First-principles data

Calculations on Pd7Tl [Fm-3m] with HSE06 yield a calculated bandgap of 0.00 eV. Calculations on C13H12N2O2 [P-1] (+0.8% biaxial strain in the (001) plane) with RS-DDH yield a calculated direct gap Eg,dir of 5.456 eV.